optB88-vdW on rev-vdW-DF2 geometries gives an ordered monolayer of the amine C8H19N (R-NH2 → RNH2*, R = octyl) on bare Nb(110) (4.34 molecules per nm², 1 per cell) (remark: not checked against measurements) a reaction energy per molecule (from the uncoated surface and the gas, negative if favourable) of -1.77 eV. r2SCAN on HSE06 geometries gives F on O's site next to Ti on Hf's site in HfSiO4 [I41/amd] (charge 0, spin 1/2, about Cs symmetry, nucleus: O with 1 Si at 1.62 Å, 1 Ti at 2.01 Å and 1 Hf at 2.21 Å, 2.01 Å from the atom with the most spin) a net spin on the atom (in its Voronoi cell) of 0.014 electrons. HSE06 at r2SCAN's lattice predicts that Si on Al's site in rhombohedral LaAlO3 [R-3c] (charge +1, S6 symmetry, atom: the defect's Si, with 6 O as neighbours) has a single-atom (Einstein) wavenumber (stiffest axis, with all other atoms held) of 492 cm-1. rev-vdW-DF2//r2SCAN+rVV10 predicts that Zr(NEtMe)4 adsorbed on Ge(100)-(2×1), with one Cl on each dimer atom (coverage 0.39 per nm², intact) (remark: not checked against measurements; the gap nearly closes, so it's sensitive to the cell and method; at best metastable, as a reacted form is lower in r2SCAN+rVV10) has an adsorption energy (negative if bound) of -0.71 eV. ωB97M-V/SMD//B3LYP-D4 gives the intermediate in the aqueous cleavage of the Si-H bond of SiH(SiH3)F-H (a cluster model of silicon) by HF (3 further explicit waters, etchant at 1 mol/L, associative path; at this point: adduct) a Si-H Wiberg bond order (bond to the leaving group) of 0.91, an intrinsic atomic orbital charge on the central Si of 0.95 e and an intrinsic atomic orbital charge on the leaving H of -0.19 e. PBEsol on r2SCAN geometries gives iron interstitial in amorphous Si3N4 (Fermi level at mid-gap) (remark: not checked against measurements; a learned potential made the glass; the guest binds to a flaw of the glass in some cells; charge or spin leaves the guest in some cells; this method may prefer other sites) a most stable charge state of 0.00 e. DD-r2SCAN gives a C atom occupying an O lattice site in periclase (magnesium monoxide) (net spin 2 μB at charge +2 and 3 μB at charge +1) (remark: one charge is never the lowest (negative U); one vibration describes it poorly; from an extrapolated curve; such values missed their lab check) a Huang Rhys factor (charge +2, from the geometry of charge +1) of 24. PBEsol gives ZrN (zirconium(III) nitride) [Fm-3m] (in tension along [110], other stresses relaxed) (remark: not checked against measurements; in r2SCAN an instability sets in before the peak) an engineering tensile strain at the peak stress of 37.5 %. ωB97M-V//r2SCAN+rVV10 with a CCSD(T) cluster correction predicts that the etch step (*N)SiF3 + HF(g) → *NH + SiF4(g) (HF breaking the last Si-N back bond; once the site has reacted with 2 HF; the site also has a dative bond) on β-Si3N4(0001) surface with 6.0 NH2 and 6.0 NH groups per nm² (1.50 nm² cell) (remark: r2SCAN+rVV10 missed its lab check on barriers; a higher saddle may lie on the way; other bonds change too; the reference surface relaxed to a lower form; the saddle covers only a later part of the step) has an activation barrier (from the adsorbed state) of 1.04 eV, a transition-state energy (relative to the separated reactants) of 0.38 eV and an overall barrier (largest rise from any state to a later one, desorption included) of 1.04 eV. RPBE on rescaled PBEsol geometries predicts that the In solute atom at the (111) surface of Ir (iridium) [Fm-3m] (unreconstructed, with the B step (close-packed, with a triangular microfacet), on the vicinal (332) surface with terraces 12.5 Å wide, one In per 8.1 Å of step) (remark: the same calculation in r2SCAN+rVV10 missed its lab check) has a binding energy to the step (from its best terrace site to its best step site, positive if it gathers at steps) of 0.56 eV, a change in the step energy per length (on moving the In from the terrace to the step) of -68 meV/Å, a log10 of the ratio of its best step site's occupancy to its best terrace site's (dilute Boltzmann estimate at 25 °C) of 9.5, a log10 of the ratio of its best step site's occupancy to its best terrace site's (dilute Boltzmann estimate at 200 °C) of 6.0 and a log10 of the ratio of its best step site's occupancy to its best terrace site's (dilute Boltzmann estimate at 400 °C) of 4.2. r²SCAN gives interstitial O near the interfaces of the HfO2/SiO2 stack on Si(110) (4.1 Å into the amorphous HfO2 from interface 3, the second interface of SiO2 with HfO2, bonded to 2 Hf + 1 O at charge 0, bonded to 3 Hf at charge -2) (remark: one site in one model; one charge is only metastable; the defect moves or rebonds away from this site; its depth differs with its charge; the same calculation in HSE06 missed its lab check) a transition level above valence band of Si (0/-2) of -1.77 eV. PBEsol predicts that the band of the O-H stretch of weakly hydrogen-bonded OH bonded to Si (the higher in wavenumber of 2 such; 3 modes per cell) at the reacting site before the step O-H* + Hf(OiPr)4 → O-Hf(OiPr)3* + iPrOH on α-cristobalite SiO2(101) with a single-silanol density of 4.9 nm⁻² (1.6 nm² cell) has a mean length of the stretching bonds of 0.979 Å.